First-principles data

Q: What does DFT (PBE) give for a thin film exposing the (110) face of vanadium metal (V) (thickness ≈ 11 Å, Mn substituted for the outermost V)?
A: The mean NN distance is 2.382 Å, the thickness excluding van der Waals radii is 7.906 Å and the distance from a substituted site to the nearest host atom in the film is 2.328 Å.

Task: estimate the PET-OMAD-S+D3(BJ) (machine-learned potential) result for a sheet of InSb3Te6 [Pm] (1 layer).
Answer: E_f 0.0 eV/atom

Q: What does r2SCAN meta-GGA give for neutral v_Li (site 2 of 2) in lithium chromate(V) (Li3CrO4) [Pmn21, no. 31] (32 atoms/cell)?
A: The total spin magnetic moment of the cell is 3 Bohr magnetons and the maximum local spin moment is 0.794 Bohr magnetons.

Q: What does revPBE+D3(BJ) give for MgZnSe2 [R-3m, no. 166] (remark: doubtful)?
A: The hole effective mass (harmonic mean over directions) is 0.553 m₀.

Task: estimate the HSEsol result for the (11-20) surface of 2H delafossite silver cobaltite (7.2 Å thick film).
Answer: computed min. direct gap 1.893 eV

Task: estimate the PET-OMat-S (machine-learned potential) result for neutral Ag_i in Ag3Sb [Pmmn, no. 59] (32-atom cell, Ag-rich growth conditions).
Answer: formation energy E_f 1.8 eV

Task: estimate the r2SCAN meta-GGA result for the (11-20) surface of ZrNbN2 [P-6m2, no. 187] (9.2 Å thick film).
Answer: work function Φ 3.9 eV

Q: What does PBE+D3(BJ) give for a 2D sheet of Fe2PBr [P4mm, no. 99] (1-layer)?
A: The mean NN distance is 2.370 Å, the thickness excluding van der Waals radii is 3.395 Å and the a-axis length is 3.504 Å.

Task: estimate the r2SCAN meta-GGA result for neutral H_i in SnSi5C6 [P3m1, no. 156] (supercell size: 36 atoms, reference: pure elements) (remark: doubtful: it includes the strain energy of another functional's geometry).
Answer: formation energy E_f 2.4 eV

Q: What does r2SCAN meta-GGA give for the (11-20) surface of NiAg [P-6m2, no. 187] (5.4 Å thick film)?
A: The mean NN distance is 2.457 Å, the vertical distance between the film's topmost and bottommost nuclei is 4.306 Å and the shortest interatomic distance d_min is 2.309 Å.

Task: estimate the DFT (PBEsol) result for the (100) surface of CdHfAs2O8 [I-4m2, no. 119] (6.9 Å thick film).
Answer: mean NN distance 1.792 Å, vertical distance between the film's topmost and bottommost nuclei 6.113 Å and shortest interatomic distance d_min 1.665 Å

Q: What does SevenNet-l3i5 (machine-learned potential) give for a 2D sheet of Hf2Sn2TeS3Se4?
A: The alloy formation energy referenced to the corresponding HfSnS2Se2 and HfSnTe2Se2 sheets is -10.06 meV/atom.

Task: estimate the PBE+D4 result for the (100) surface of ε-copper(I) antimonide (8.6 Å thick film) (remark: doubtful: it includes the strain energy of another functional's geometry).
Answer: surface formation energy 1.3 J m⁻²

Task: estimate the r2SCAN meta-GGA result for the (100) surface of AlCu [C2/m, no. 12] (3.8 Å thick film).
Answer: surface formation energy 1.4 J m⁻²

Q: What does r2SCAN meta-GGA give for GaAl3As4 [Pm, no. 6]?
A: The polycrystalline shear modulus in the Voigt-Reuss-Hill approximation is 44.61 GPa, the VRH-averaged elastic modulus E is 111.8 GPa, the Poisson's ratio (Voigt–Reuss–Hill average) is 0.253, the estimated Vickers hardness (empirical correlation) is 6.737 GPa, the aggregate compressional wave velocity V_P is 5.744 km s⁻¹ and the aggregate shear-wave velocity V_S is 3.302 km s⁻¹.

Q: What does DFT (PBEsol) give for the (001) surface of NiNbO4 [P2/c, no. 13] (9.9 Å thick film)?
A: The electron affinity (EA) is 6.7 eV.

Task: estimate the PBE+D3(BJ) result for neutral v_Ga in InGaTe2 [P-6m2, no. 187] (32 atoms/cell).
Answer: mean outward relaxation of the nearest neighbours around the defect -0.517 Å and maximum atomic displacement in the host lattice 1.251 Å

Q: What does DFT (PBEsol) give for the (100) surface of Sr4As2O [I4/mmm] (9.6 Å film)?
A: The surface formation energy is 0.7 J m⁻².

Task: estimate the DFT (PBE) result for As_Ge (site 4 of 6) in Ge6Si [C2/m, no. 12] (1/36 substitution).
Answer: computed E_gap (HOMO-LUMO) 0.000 eV

Q: What does DFT (PBEsol) give for TaNb3P4 [Cm, no. 8]?
A: The E_f is -1.1 eV/atom.

Q: What does r²SCAN+rVV10 give for Al4B4N4As3P [P-6m2, no. 187] (remark: doubtful: it includes the strain energy of another functional's geometry)?
A: The excess enthalpy over a mechanical mixture of P-6m2 AlBNAs and P-6m2 AlBNP is -3.359 meV/atom.

Task: estimate the HSE06 hybrid DFT result for Mg2Hg2STe3 [Pmm2, no. 25].
Answer: computed band gap 1.2 eV

Q: What does DFT (PBE) give for neutral v_Si (site 3 of 6) in GeSi6C6Sn [Cm, no. 8] (supercell size: 42 atoms, reference: pure elements)?
A: The formation energy E_f is 6.0 eV.

Q: What does r2SCAN meta-GGA give for Fe_Ni in CoNiB [Ima2, no. 46] (1/8 substitution)?
A: The substitution energy E_sub is -0.2 eV.